Within RPBE, regular silicon-oxygen bond near the interface of amorphous Hf0.5Zr0.5O2 on amorphous SiO2 (1.5 Å into the amorphous SiO2 from interface 1, total charge 0, reaction: Si-O + H2 → Si-H + H-O) (remark: one path at one site in one model; not checked against measurements) is found to have an E_IS relative to neutral site + H2(g) of 0.89 eV, a transition-state energy, E_TS, with the bare neutral site and H2 in the gas phase as the energy zero of 1.40 eV and a formation energy of the final state from the neutral site and gas-phase H2 of 0.86 eV.
missing O atom near the interface of a SiO2 film on Si(110) (0.7 Å into the amorphous SiO2 from interface 1, total charge 0, reaction: Si-Si + H2 → Si-H + H-Si) was studied in r2SCAN+rVV10 (remark: one path at one site in one model; may include a change elsewhere in the stack; not checked against measurements), where its E_IS relative to neutral site + H2(g) equals 0.19 eV, its transition-state energy, E_TS, with the bare neutral site and H2 in the gas phase as the energy zero equals 1.74 eV and its formation energy of the final state from the neutral site and gas-phase H2 equals -0.59 eV.
Within hybrid DFT (HSE06), an O vacancy near the interface of amorphous SiO2 on rutile SnO2(101) (1.9 Å into the rutile SnO2 from interface 1, total charge 0, reaction: the O vacancy + H2 → 2 H on its cations) (remark: one path at one site in one model; the H2 is bound to the site; not checked against measurements) is found to have an E_IS relative to neutral site + H2(g) of 1.34 eV, a transition-state energy, E_TS, with the bare neutral site and H2 in the gas phase as the energy zero of 1.50 eV and a formation energy of the final state from the neutral site and gas-phase H2 of -0.01 eV.
an O vacancy close to the SiO2/Al0.25Ga0.75N interface for the two polar orientations of Al0.25Ga0.75N (5.9 Å into the amorphous SiO2 from interface 1, the metal face, (0001), of Al0.25Ga0.75N against SiO2, total charge 0, reaction: among the atoms of Si-Si + H2, a step that breaks H-H and forms Si-H and Si-H) was studied in RPBE (remark: one path at one site in one model; may include a change elsewhere in the stack; the reactants have a lower arrangement; not checked against measurements), where its E_IS relative to neutral site + H2(g) equals 0.58 eV.
an O vacancy near the interface of SiO2 on the polar faces of 4H-SiC (model 3) (1.9 Å into the amorphous SiO2 from interface 1, the Si face, (0001), of 4H-SiC against SiO2, total charge 0, reaction: Si-Si + H2 → Si-H + H-Si) was studied in HISS (remark: one path at one site in one model; the reactants have a lower arrangement; not checked against measurements), where its E_IS relative to neutral site + H2(g) equals 0.10 eV.
a regular Si-O bond near the interface of amorphous SiO2 on β-Ga2O3(-201) (1.7 Å into the amorphous SiO2 from interface 1, total charge 0, reaction: Si-O + H2 → Si-H + H-O) was studied in r2SCAN+rVV10 (remark: one path at one site in one model; the bonds that change differ from those named; an end point may not be fully relaxed; the reactants have a lower arrangement; not checked against measurements), where its E_IS relative to neutral site + H2(g) equals 0.54 eV.
Within DFT (r2SCAN), a single oxygen vacancy near the interface between (100)-oriented orthorhombic HfO2 and the amorphous SiO2 beneath it (1.8 Å into the orthorhombic HfO2 from interface 1, total charge 0, reaction: the O vacancy + H2 → 2 H on its cations) (remark: one path at one site in one model; an end point may not be fully relaxed; not checked against measurements) is found to have an E_IS relative to neutral site + H2(g) of 0.07 eV.
Within RPBE, oxygen vacancy (V_O) in the vicinity of the Al2SiO5/GaN(0001) interface (0.8 Å into the amorphous Al2SiO5 from interface 1, the Ga face, (0001), of GaN against Al2SiO5, total charge 0, reaction: the O vacancy + H2 → 2 H on its cations) (remark: one path at one site in one model; the reactants have a lower arrangement; not checked against measurements) is found to have an E_IS relative to neutral site + H2(g) of 1.24 eV.
V_O near the a-Al2O3/β-Ga2O3(-201) interface (1.0 Å into the amorphous Al2O3 from interface 2, total charge 0, reaction: the O vacancy + H2 → 2 H on its cations) was studied in hybrid DFT (HSE06) (remark: one path at one site in one model; not checked against measurements), where its E_IS relative to neutral site + H2(g) equals 0.51 eV, its transition-state energy, E_TS, with the bare neutral site and H2 in the gas phase as the energy zero equals 1.58 eV and its formation energy of the final state from the neutral site and gas-phase H2 equals -1.31 eV.
Within hybrid DFT (HSE06), a regular Si-O bond near the interface of nitrided SiO2 on Si0.75Ge0.25(110) strained to Si (0.0 Å into the amorphous SiO2 from interface 1, total charge 0, reaction: among the atoms of Si-O + H2, a step that breaks H-H and forms Si-H and O-H) (remark: one path at one site in one model; not checked against measurements) is found to have an E_IS relative to neutral site + H2(g) of 0.54 eV and a formation energy of the final state from the neutral site and gas-phase H2 of 1.69 eV.
a regular Al-O bond near the interface of amorphous Al2O3 on amorphous SiO2 (0.1 Å into the amorphous Al2O3 from interface 2, total charge 0, reaction: Al-O + H2 → Al-H + H-O) was studied in DFT (r2SCAN) (remark: one path at one site in one model; the bonds that change differ from those named; not checked against measurements), where its E_IS relative to neutral site + H2(g) equals 0.50 eV and its formation energy of the final state from the neutral site and gas-phase H2 equals 1.37 eV.
Within HISS, a regular Si-O bond near the interface of Si4O5N2 on Si(001) (1.3 Å into the Si from interface 2, total charge 0, reaction: Si-O + H2 → Si-H + H-O) (remark: one path at one site in one model; not checked against measurements) is found to have an E_IS relative to neutral site + H2(g) of 1.03 eV, a transition-state energy, E_TS, with the bare neutral site and H2 in the gas phase as the energy zero of 2.36 eV and a formation energy of the final state from the neutral site and gas-phase H2 of 1.06 eV.